formula, symmetry, system, method, remark, highest zone-center phonon frequency [cm-1]
vanadium aluminium carbide MAX phase, No. 194, -0.5% (11-20) biaxial strain, r2SCAN meta-GGA, without LO-TO splitting, 709